Simulation summary

Formula, Space group, Functional, DOS within ~0.2 eV of E_F [states/eV per atom], ⟨v_F⟩ [10⁵ m/s], Largest atomic spin magnetic moment [μB]
CuF, I4/mmm, DFT-LDA, 0.624, 1.859, 0.000